DFT results

Zr2TiNiPd3As4 (Pm, #6)
functional: r2SCAN
energy of formation: -0.85 eV/atom

La6FeAg2 (P21/c)
functional: r2SCAN
calculated band gap: 0.00 eV

LiMg(SO4)F (P-1, #2)
functional: r2SCAN
quadrupole coupling size (S): 0.996 MHz
highest NQR line (S): 0.543 MHz
field gradient Vzz (F): -4.23 ×10²¹ V/m²
field gradient's asymmetry (F): 0.74

NiInNbSe3 (P21/m, #11)
functional: HSE06
calculated band gap: 0.06 eV

Ca4SbNTe (Cmcm, #63)
functional: r²SCAN+rVV10
mean Bader charge (Ca): 1.41 e
mean Bader charge (Sb): -2.06 e
mean Bader charge (N): -2.03 e
mean Bader charge (Te): -1.56 e

Cd4ZnO5 (I4)
functional: r2SCAN
electrons per atom (filled shells, Cd 4d): 9.9
band centre from the valence band top (filled shells, Cd 4d): -6.91 eV
electrons per atom (filled shells, Zn 3d): 9.9
band centre from the valence band top (filled shells, Zn 3d): -4.83 eV
electrons per atom (filled shells, O 2p): 5.3
band centre from the valence band top (filled shells, O 2p): -2.34 eV

Eu2SiN3 (Cmce, #64)
functional: r2SCAN
energy of formation: -1.43 eV/atom

Sr2CePuO6 (P21/c, #14)
functional: HSE06
calculated band gap: 3.05 eV

Tl2BaNb2O7 (C2/m)
functional: r²SCAN + SOC
r2SCAN gap with the coupling: 1.94 eV

germanium telluride (GeTe) (R-3m, #166)
functional: r²SCAN+rVV10
elastic constant (C11): 97.6 GPa
elastic constant (C12): 21.1 GPa
elastic constant (C13): 7.1 GPa
elastic constant (C33): 31.4 GPa
elastic constant (C44): 11.5 GPa
elastic constant (C14): -0.2 GPa

MnCo2GaC (P4/mmm)
functional: r2SCAN
unscreened plasma energy of free electrons: 1.94 eV
lowest plasmon: 16.93 eV
sunlight absorbed by an opaque piece: 51 %
daylight through a 10 nm film: 25 %
mean interband ε2 from 800 to 2500 nm: 27

Ta6Nb (R-3, #148)
functional: r2SCAN
elastic constant (C11): 283 GPa
elastic constant (C12): 158 GPa
elastic constant (C13): 153 GPa
elastic constant (C33): 292 GPa
elastic constant (C44): 58.6 GPa
elastic constant (C14): 2.5 GPa